Simulation summary

orthorhombic HfFeP (hafnium iron phosphide) in Pnma, No. 62, (100) surface, top layer a half-occupied layer of Hf, then Fe | r²SCAN | work function Φ: 3.94 eV
Ru0.5Ir0.5O2 in P42/mnm, random alloy | r²SCAN | mixing enthalpy: -7.4 meV atom⁻¹ | ΔH<sub>mix</sub>/[x(1 − x)]: -0.089 eV per shared site | net spin magnetic moment per atom: 0.00 Bohr magnetons per atom | density ρ: 9.39 g cm⁻³ | excess volume relative to Vegard's law: -0.2 %
zincblende BP, boron–phosphorus anti-site defect pair, charge: 0 | r²SCAN | defect formation energy E<sub>form</sub> of a closely spaced antisite pair: 2.58 eV
tetragonal ZnSrAsF in P4/nmm, No. 129, (101) surface, top layer As, then ZnF, from the bulk band edges | r²SCAN | ionisation energy: 4.47 eV